First-principles data

| Crystal | Space group | System | Functional | Remark | ¹⁷O principal hyperfine coupling constant (smallest in magnitude) [MHz] | Intermediate-magnitude principal value of the ¹⁷O hyperfine tensor [MHz] | Principal component of A(¹⁷O) with the largest absolute value [MHz] | A_iso^core(¹⁷O) [MHz] |
|---|---|---|---|---|---|---|---|---|
| bixbyite In2O3 | - | Be incorporated on the In sublattice, charge +1, spin 1, on the In site with 6 O at a mean 2.19 Å, about C1 symmetry, nucleus: O with 4 In at 2.16 to 2.29 Å, 2.62 Å from the atom with the most spin | HSE06 | a lower, rearranged state exists | 0.40 | 0.59 | -25.1 | 7.32 |
| monoclinic HfO2 | No. 14 | Nb incorporated on the Hf sublattice next to Ca incorporated on the Hf sublattice, charge -2, spin 1/2, about C1 symmetry, nucleus: O with 1 Hf at 1.98 Å, 1 Nb at 1.99 Å and 1 Ca at 2.33 Å, 1.99 Å from the atom with the most spin | HSE06 | - | -7.24 | 8.24 | 10.1 | 2.31 |
| alpha-Al2O3 | No. 167 | S incorporated on the O sublattice, charge +1, spin 1/2, about C2 symmetry, nucleus: O with 4 Al at 1.83 to 1.98 Å, 2.91 Å from the atom with the most spin, mean of 2 alike | HSE06 | this charge is never the stable one | -0.12 | -0.15 | -6.79 | 1.61 |
| monoclinic O2Zr | - | Co incorporated on the Zr sublattice, charge 0, spin 5/2, about C1 symmetry, nucleus: O with 2 Zr at 2.02 to 2.03 Å and 1 Co at 2.06 Å, 2.06 Å from the atom with the most spin | HSE06 | - | -6.31 | -6.94 | -19.1 | 3.49 |
| ordered Hf0.5Zr0.5O2 | No. 7 | interstitial O next to Si incorporated on the Hf sublattice, polar orthorhombic phase, Hf and Zr in alternate (001) planes, charge -1, spin 1/2, about C1 symmetry, nucleus: O with 1 O at 1.98 Å, 1 Hf at 2.04 Å and 2 Zr at 2.16 to 2.20 Å, 1.98 Å from the atom with the most spin | HSE06 | this charge is never the stable one | 12.5 | 13.3 | -218 | 66.4 |
| beta-Ga2O3 | C2/m | Pd on Ga's site, charge 0, spin 1/2, on the Ga site with 6 O at a mean 2.00 Å, about C1 symmetry, nucleus: O with 3 Ga at 1.88 to 2.10 Å and 1 Pd at 2.06 Å, 2.06 Å from the atom with the most spin | HSE06 | - | -15.4 | -15.6 | -29.9 | 3.24 |
| MgO | No. 225 | Rh incorporated on the Mg sublattice, charge +2, spin 1/2, about D4h symmetry, nucleus: O with 1 Rh at 2.04 Å and 5 Mg at 2.13 to 2.22 Å, 2.04 Å from the atom with the most spin, mean of 2 alike | HSE06 | - | 1.40 | -1.64 | -1.64 | -1.69 |
| quartz-type GeO2 | - | Hf incorporated on the Ge sublattice next to Hf incorporated on the Ge sublattice, charge +1, spin 1/2, about C1 symmetry, nucleus: O with 1 Ge at 1.73 Å and 1 Hf at 1.92 Å, 2.68 Å from the atom with the most spin | HSE06 | a lower, rearranged state exists | 2.92 | 3.24 | -16.7 | 5.41 |
| rutile O2Ti | No. 136 | Ta incorporated on the Ti sublattice, charge 0, spin 1/2, about C2v symmetry, nucleus: O with 3 Ti at 1.86 to 2.03 Å, 2.03 Å from the atom with the most spin, mean of 2 alike, the lower in isotropic coupling's size of 2 such | HSE06 | the defect's images may have set the spin's place | 0.66 | 7.81 | 9.61 | -1.21 |
| α-quartz O2Si | No. 154 | interstitial Cu atom next to Zr incorporated on the Si sublattice, charge 0, spin 1/2, about C1 symmetry, nucleus: O with 1 Si at 1.59 Å and 1 Zr at 1.99 Å, 2.69 Å from the atom with the most spin | HSE06 | this charge is never the stable one | -14.7 | -15.3 | -53.0 | 9.86 |
| tetragonal rutile O2Sn | - | Cr incorporated on the Sn sublattice, charge -1, spin 3/2, about D2h symmetry, nucleus: O with 1 Cr at 2.02 Å and 2 Sn at 2.04 Å, 2.02 Å from the atom with the most spin, mean of 2 alike | HSE06 | - | 2.29 | 4.42 | 5.52 | -0.14 |
| zinc-blende GaP | F-43m | O on P's site next to a vacancy of Ga, charge 0, spin 1, about C3v symmetry, nucleus: O with 3 Ga at 1.99 Å, part of the defect, 4.25 Å from the atom with the most spin | HSE06 | - | 0.84 | 0.84 | 0.87 | 0.13 |
| tetragonal O3SrTi | - | Tc incorporated on the Ti sublattice, charge +2, spin 1/2, about C1 symmetry, nucleus: O with 1 Tc at 1.87 Å, 1 Ti at 2.13 Å and 2 Sr at 2.73 to 2.75 Å, 1.87 Å from the atom with the most spin | HSE06 | some of the distortion may be the host's own | 9.70 | 11.0 | -40.4 | 12.9 |